DFT results

Q: What does PBEsol ΔSCF on r2SCAN+rVV10 geometries give for an O atom (in a molecule with no bond to the surface; bonded to C and Si; accepting an H bond from O; one of 4 alike) of intact adsorbed Si(OEt)4 on α-cristobalite SiO2(101) with 4.9 Q³ silanols/nm² (adsorption density 0.61 nm⁻²) (remark: its lab check passed, but had no case like this)?
A: The EB(O 1s) (adsorbate-free surface E_vac = 0, calibrated to one experimental line) is 538.38 eV and the O 1s binding energy shift relative to the substrate peak is 0.44 eV.